Simulation summary

formula, space group, case, theory, remark, m_e* [mₑ], observed
Mg₄HfSnO₈, "P2/m, monoclinic", -, GGA-PBE, -, 0.40, -
ordered Mg₀.₂Zn₀.₈S₀.₆Se₀.₄, "R3m, rhombohedral", "-2.4% equibiaxial strain in (0001), other strain components zero", rSCAN, -, 0.19, -
Hf3TiO8, Amm2, -, r²SCAN, doubtful, 2.62, -
WMoS4, Pm, -, PBE+D3(BJ), doubtful, 0.59, -
WO₃, "P4̄2₁m, tetragonal", "biaxial ε_∥ = -1.2%, (001) plane", r²SCAN, doubtful, 0.32, "unstrained WO3 (P21/c): electron mass 0.9 m_e (298 K, approximate value)"
rock salt SrS, "Fm3̄m, cubic", at a pressure of 3 GPa, TPSS, -, 0.40, -
MgSnS₂, "P4mm, tetragonal", -, LDA, doubtful, 0.33, -
cubic double perovskite Ba₂CaMoO₆, -, "+3% equibiaxial strain in (001), other strain components zero", GGA-PBE, -, 0.94, -
SnSi₅C₆, "Pm, monoclinic", "biaxial ε_∥ = +1.5%, (001) plane", GFN1-xTB (tight binding), -, 0.43, -
Ba₂ScNbO₆, "Pmm2, orthorhombic", -, GGA-PBEsol, -, 0.81, -
Na₄PbO₄, "P1̄, triclinic", -, GGA-PBEsol, -, 0.37, -
TiSiC₂, "P3m1, trigonal", "biaxial ε_∥ = -0.5%, (112̄0) plane", GGA-PBEsol, "doubtful: the k-points may have missed a band edge, or a crossing of bands", 0.83, -
ordered Mg₀.₄Cd₀.₂Zn₀.₄O, "R3m, rhombohedral", -, PW91, -, 0.20, -
Cs2Pb2Cl3Br3, P4mm, -, GGA-PBEsol, -, 0.47, -
MgNb₂O₆, "P4̄2₁m, tetragonal", -, GGA-PBEsol, doubtful, 1.26, -
Pb₄CdSnTe₆, "P3̄m1, trigonal", -, GGA-PBEsol, doubtful, 0.13, -
ordered Zr₀.₂₅Ti₀.₇₅O₂, "Cm, monoclinic", "biaxial ε_∥ = +1.5%, (010) plane", GGA-PBEsol, -, 0.73, -
ZrSiC2, P3m1, +0.8% biaxial strain in the (0001) plane, r²SCAN, -, 0.76, -
InGaSTe, Pmn21, "+3% uniaxial strain along [100], other dimensions held", RPBE, doubtful, 0.42, -
ordered Sc₀.₈In₀.₂N, "R3̄m, rhombohedral", +0.5% uniaxial strain parallel to [112̄0], LDA, doubtful, 0.35, -
GaAl₅P₃As₃, "P3m1, trigonal", "biaxial ε_∥ = -1%, (0001) plane", LDA, -, 0.33, -
willemite-II Si₃N₄, "I4̄3d, cubic", -1.5% uniaxial strain parallel to [001], GFN1-xTB (tight binding), -, 0.74, "Si3N4 (amorphous): electron mass 0.5 m_e (film, approximate value)"
B₂NP, "P6̄m2, hexagonal", at a pressure of 1.5 GPa, rSCAN, -, 0.12, -
CsI, "Fm3̄m, cubic", -, PBE+D3, -, 0.36, "CsI (CsCl type, Pm-3m): electron mass 0.96 m_e (polaron mass)"